According to r2SCAN with semicore states, an O atom (bonded to 3 Ga at 1.87 to 1.98 Å) in InGaZnO4 in the amorphous state (defect-free, quenched sample 8) (remark: such values missed their lab check; a learned potential made the glass) has a quadrupole coupling C_Q of ¹⁷O of 3.21 MHz.